Simulation summary

FeIr3Rh in Cm; DFT-PBEsol (remark: not the ground state); energy of mixing ΔE_mix (reference states: FeIr4 and FeRh4, both in space group I4/m): -11.66 meV/atom; polycrystalline Poisson's ratio ν (Hill average): 0.252; polycrystalline longitudinal sound velocity: 5.499 km s⁻¹; S-wave velocity of the polycrystalline material: 3.167 km s⁻¹; Debye temperature derived from elastic moduli: 440.7 K